nissonite (Cu2Mg2(PO4)2(OH)2·5H2O) was studied in r2SCAN+rVV10 shifted to the HSE06 gap, where its photon energy at which the direct absorption coefficient reaches 1 μm⁻¹ equals 4.36 eV, its computed offset of the absorption onset above the band gap equals 0.00 eV, its photon energy at which the direct absorption coefficient reaches 10 μm⁻¹ equals 4.58 eV, its direct absorption coefficient at 589 nm equals 0.00 per μm and its ideal solar cell efficiency for a 0.5 μm thick absorber with direct absorption only equals 0.0 %.

orthorhombic NbAs [Cmcm, #63] was studied in r²SCAN, where its PDOS(EF) of niobium 4d orbitals per eV per atom of Nb equals 0.68, its PDOS(EF) of arsenic 4s orbitals per eV per atom of As equals 0.013 and its PDOS(EF) of arsenic 4p orbitals per eV per atom of As equals 0.096.

monoclinic Li4BeCl6 [Cc, #9] was studied in HSE, where its computed smallest direct band-gap energy Eg,dir equals 7.30 eV and its computed Eg (with SOC) equals 7.29 eV.

Within r2SCAN+rVV10, monoclinic Tl2SrZrSe4 [P2/m, #10] is found to have a number of 6s electrons per thallium atom in filled states of 1.9, a mean energy of the filled thallium 6s states measured from the valence band edge of -5.40 eV, a number of 6p electrons per thallium atom in filled states of 1.0, a number of 4d electrons per zirconium atom in filled states of 2.6, a number of 4p electrons per selenium atom in filled states of 4.8 and a mean energy of the filled selenium 4p states measured from the valence band edge of -2.95 eV.